DFT results

Task: estimate the mBEEF result for trigonal bismuth telluride (Bi₂Te₃) in P3̄m1, no. 164.
Answer: effective mass of electrons 0.13 m0
When Bi2Te3 (tetradymite, R-3m) is measured, the electron mass is 0.58 m_e (density-of-states).

Q: What does PBEsol+D3(BJ) give for thortveitite-type indium germanate (shear strain of +4.5% between the [001] and [010] directions)?
A: The effective mass of electrons is 0.24 m0.

Q: What does DFT (PBEsol) give for ScGaAl2O6 in P-3m1 (on the lattice of ScInAl2O6)?
A: The effective mass of electrons is 0.41 m0.

Q: What does r2SCAN meta-GGA give for rhombohedral GeHfO₃ in R3m, no. 160?
A: The effective mass of electrons is 0.64 m0.

Task: estimate the DFT (PBEsol) result for monoclinic Cd₃PbS₄ in Pm, no. 6.
Answer: effective mass of electrons 0.27 m0

Q: What does r²SCAN+D3(BJ) give for monoclinic Bi₂In₂Sb₂Se₉ in C2/m, no. 12?
A: The effective mass of electrons is 0.20 m0.

Q: What does r²SCAN+D3(BJ)-ATM give for chlorothiazide (C₇H₆ClN₃O₄S₂) in P1, no. 1 (biaxially strained by +0.5% in the (001) plane) (remark: doubtful)?
A: The effective mass of electrons is 4.73 m0.

Task: estimate the rMGGAC result for monoclinic nitrogen dioxide (NO₂) in P2₁/c, no. 14 (remark: doubtful).
Answer: effective mass of electrons 4.40 m0

Q: What does DFT (PBEsol) give for orthorhombic lead thiosilicate (Pb₂SiS₄) in Ama2, no. 40?
A: The effective mass of electrons is 0.83 m0.

Task: estimate the DFT-LDA result for monoclinic calcium disulfide (CaS₂) in C2/c, no. 15 (remark: doubtful).
Answer: effective mass of electrons 0.33 m0

Task: estimate the HSE06+D3 result for orthorhombic CH₄N₂O in Pnma, no. 62.
Answer: effective mass of electrons 1.09 m0

Q: What does HSE06 hybrid DFT give for tetragonal Al₂Ba₂O₅ in P4/mmm, no. 123 (at a pressure of 10 GPa)?
A: The effective mass of electrons is 0.65 m0.

Task: estimate the DFT (PBEsol) result for orthorhombic silver aluminum selenide (AgAlSe₂) in Pna2₁, no. 33.
Answer: effective mass of electrons 0.12 m0

Q: What does vdW-DF2 give for Ca3GeO5 in P-43m?
A: The effective mass of electrons is 0.42 m0.

Q: What does LAK give for orthorhombic strontium chromate (SrCrO₄) in Pnma, no. 62?
A: The effective mass of electrons is 4.79 m0.

Q: What does DFT (PBEsol) give for PbFCl-type BaBrF?
A: The effective mass of electrons is 0.51 m0.

Task: estimate the HSE06 hybrid DFT result for chalcopyrite silver indium sulfide (-1% [110] uniaxial strain).
Answer: effective mass of electrons 0.16 m0

Task: estimate the N12 result for tetragonal sodium hydrogen selenide (NaHSe) in P4mm, no. 99.
Answer: effective mass of electrons 0.37 m0

Q: What does TM give for orthorhombic Mg₂O₃Sr in Immm, no. 71 (at the lattice parameters of BaMg₂O₃)?
A: The effective mass of electrons is 0.35 m0.

Q: What does r²SCAN+rVV10 give for tetragonal Ge₂O₆Sn₃Zn in P4mm, no. 99 (at a pressure of 1 GPa)?
A: The effective mass of electrons is 0.36 m0.

Q: What does r2SCAN meta-GGA give for wurtzite zinc telluride in P6₃mc, no. 186?
A: The effective mass of electrons is 0.11 m0.
Experiment gives ZnTe (phase not stated) an electron mass of 0.124 m_e (1.5 K, polaron mass).

Q: What does HSE06 hybrid DFT give for tetragonal ordered SrSe₀.₅Te₀.₅ in P4/nmm, no. 129?
A: The effective mass of electrons is 0.22 m0.

Task: estimate the DFT (PBEsol) result for monoclinic CdO₈P₂Ti in C2/m, no. 12 (remark: doubtful).
Answer: effective mass of electrons 2.23 m0

Task: estimate the DFT (PBEsol) result for chalcopyrite lithium indium telluride.
Answer: effective mass of electrons 0.19 m0